Simulation summary

Mg2SnO4 (space group P-3m1) by PBEsol → frequency of the lowest Γ-point optical mode (negative values denote imaginary frequencies) -42.67 cm⁻¹, average high-frequency dielectric constant 3.768, mean long-wavelength refractive index 1.941, refractive index difference ne − no 0.099